CdTlSbCl6 (11-20) (P312, no. 149), 10.2 Å slab by HSE → CBM depth below vacuum 3.20 eV
ordered LaAs0.5Sb0.5 (110) (P4/mmm, no. 123), 18.9 Å slab by TASK → CBM depth below vacuum 3.28 eV
Hf3Ba2O8 (110) (C2/m, no. 12), 5.7 Å slab by HSE → CBM depth below vacuum 1.31 eV
SnAgYTe3 (010) (P21/m, no. 11), 8.5 Å slab by vdW-DF2 → CBM depth below vacuum 4.58 eV
CdCa2O3, (001) thin film, approx. thickness: 10 Å, orientation: {110} (parent cubic basis), substitution: Mg for outermost Ca by HSE → CBM depth below vacuum 3.01 eV
AlCl3, Sn substituting for Al in a sheet, 1 in 8 by GGA-PBEsol → CBM depth below vacuum 5.55 eV
Na5HCl4 (11-20) (R-3m, no. 166), 7.8 Å slab by r²SCAN → CBM depth below vacuum 1.25 eV
BaCuSF (P4/nmm), (100) surface, 16.1 Å film by GGA-PBEsol → CBM depth below vacuum 1.74 eV